First-principles data

Task: estimate the r2SCAN meta-GGA result for an SnS-type monolayer of SiGeTe2 (Si and Te above, Ge and Te below) (relaxed from a polar start) (remark: not checked against measurements; another form is lower than the polar one).
Answer: lattice constant along the armchair (AC) axis 4.480 angstrom, zigzag lattice constant 4.120 angstrom, separation of the two outermost atomic planes 2.86 angstrom, polar displacement of the metal atoms along the armchair direction 0.405 angstrom and V(top vacuum) − V(bottom vacuum) -0.210 V